Calculated properties

clean W(110) vs. a-Si$_{3}$N$_{4}$ bearing 4.3 NH$_{2}$/nm² and 4.3 NH/nm², initial uptake of tetrakis(dimethylamido)molybdenum after the inhibitor (dimethylamino)trimethylsilane (100 Pa; a layer with a one-molecule gap in each cell wherever it stays), precursor at 10 Pa by transition-state theory on optB88-vdW//r²SCAN+rVV10 (no better than guessing on published processes) (remark: r2SCAN+rVV10 missed its lab check on sticking probabilities; first steps on ideal surfaces, not a film's selectivity; one patch of a glass that a learned potential made; the reference surface relaxed to a lower form; the slab has a lower form; this approach missed its lab check on selectivity; uptake on W(110) may be too high) => log10 of the uptake rate ratio of W(110) to Si$_{3}$N$_{4}$ at 150 °C 3.6, log10 of the uptake rate ratio of W(110) to Si$_{3}$N$_{4}$ at 250 °C 4.2